{"formula": "Ti4Ru(10-10) surface", "sg": "R-3m", "case": "5.1 Å thick film", "xc": "r2SCAN meta-GGA", "average DOS within approximately ±0.2 eV of the Fermi level [states/eV per atom]": 1.462}
{"formula": "Y3Au2Zn", "sg": "P4/mmm", "xc": "HSE06 hybrid DFT", "average DOS within approximately ±0.2 eV of the Fermi level [states/eV per atom]": 0.521}